Calculated properties

BaAg2Ga3 in P6/mmm by vdW-DF3-opt1 => E_form -0.3 eV atom⁻¹
Sn2Ge4Se2Te3S in Cm by HSE06 => E_form -0.2 eV atom⁻¹
WIr in P4/mmm by SG4 => in-plane ρλ product 7.501 10⁻¹⁶ Ω m², ρ0λ along c 9.997 10⁻¹⁶ Ω m²
beryllium in P63/mmc by r²SCAN => compression modulus 125 GPa; vs experimental value: bulk modulus = 119 GPa (isothermal)
gallium(II) oxide in Immm, (001)-plane biaxial strain: +4.5% by PBEsol => mean atomic volume 14 Å^3/atom
selenious anhydride in P42/mbc, -3% biaxial strain in (001), no Poisson relaxation by r²SCAN+D3(BJ) => nearest-neighbor distance averaged over all atoms 1.688 Å, shortest Se–neighbor distance in the first coordination shell 1.631 Å, distance from selenium to the furthest atom in its first coordination sphere 1.803 Å
trigonal silver fulminate (AgNCO) in R-3, at 8 GPa by PBEsol => theoretical band-gap energy 2.8 eV
V2AuCu in P4/mmm by PBEsol => D(E) averaged from about 0.2 eV below to about 0.2 eV above EF 1.088 states/eV per atom, average Fermi velocity 3.064 10⁵ m/s, shear modulus (VRH average) 82.76 GPa, aggregate Young's modulus Y (VRH) 218.0 GPa, elastic stiffness constant C11 342.7 GPa, elastic stiffness constant C12 122.5 GPa
Ba2HfTaO6 in P4/mmm by MACE-MPA-0 (machine-learned potential) => elastic stiffness constant C44 69.00 GPa, Poisson's ratio νH in the Hill approximation 0.282, longitudinal sound speed in the polycrystalline material 5.551 km s⁻¹, vt (polycrystal) 3.060 km s⁻¹, θD from the mean sound velocity 416.1 K
CoIr3Sb4Te4 in R3 by PBEsol => mean atomic volume 21 Å^3/atom
BaPbMgO2Br2 in Cm by PBEsol => vt (polycrystal) 1.763 km s⁻¹, θD from the mean sound velocity 206.6 K
ordered CdSe0.5Te0.5 in I-42d, at 1.5 GPa by PBEsol => lowest q = 0 optical phonon frequency ν_opt (minus sign if imaginary) 32.33 cm^-1
Ga3P2Sb in Cm by r²SCAN => unit-cell parameter a 17.50 Å, b 4.014 Å, c-axis length 8.045 Å, volumetric mass density 4.745 g cm⁻³, nearest-neighbor distance averaged over all atoms 2.404 Å, lattice angle β of the conventional cell 103.4 degrees
SrPdAuSi2 in I-4m2 by MACE-MPA-0 (machine-learned potential) => lowest q = 0 optical phonon frequency ν_opt (minus sign if imaginary) 62.07 cm^-1
BaGe3Si in I4mm by PBEsol => lowest q = 0 optical phonon frequency ν_opt (minus sign if imaginary) 80.42 cm^-1
SbTlF6 in R-3 by HSE06 (remark: doubtful) => me* 0.74 m₀